First-principles data

Si(110), with one H on each top Si atom, after adsorbing 9.6 H per nm², removal of one surface atom as SiH4(g), 1.25 nm² cell; rev-vdW-DF2//r2SCAN+rVV10 (remark: not checked against measurements; a rebuilt layer, which a real surface needn't reach; an upper bound); energy cost of removal at the easiest site found, with any ligands abstracted from the surface: 0.52 eV